crystal	symmetry	case	theory	result
Cu5O3	P-3m1, No. 164	(0001) face	r2SCAN meta-GGA	work function φ 5.2 eV
HfRuIrIn	F-43m, No. 216	H_{i} defect	r2SCAN meta-GGA	binding energy of a single interstitial H atom -0.78 eV; volume occupied by a single inserted H atom 3.8 Å^3; net spin moment change of the simulation cell after inserting one hydrogen atom 0.00 Bohr magnetons
iron mononitride	F-43m, No. 216	(110) face, slab: large	r2SCAN meta-GGA	H adsorption energy (r2SCAN) -0.97 eV; S adsorption energy (r2SCAN) -0.57 eV; r²SCAN adsorption energy difference ΔE_H* − ΔE_S* -0.40 eV
K2SiO3	Cmcm	no spin	r2SCAN meta-GGA	calculated band gap E_g 4.5 eV
CaGa2Te4	R-3m	-	HSE06+D3	magnetic moment per atom 0.0 μB/atom
Rb3NaMg6Sn2O12	C2/m, No. 12	-	r2SCAN meta-GGA	magnetic moment per atom 0.0 μB/atom
cobalt ferrite	P4122, No. 91	-	r²SCAN+U	volume 11 Å^3/atom
Cs2K2MgIn2As4	Pbcm, No. 57	-	r²SCAN+rVV10	bulk modulus B_0 23 GPa
yttrium zirconate pyrochlore	-	-	DD-r²SCANH with spin-orbit coupling	calculated band gap E_g 5.3 eV
NbO(PO4)	P4/n	-	HSE06 hybrid DFT	calculated band gap E_g 4.9 eV
Bi4MgO9	P2/c, No. 13	-	r2SCAN meta-GGA	bulk modulus B_0 91 GPa
Cu2Hg3BeAl2Te8	P-4, No. 81	-	r²SCAN+rVV10	bulk modulus B_0 52 GPa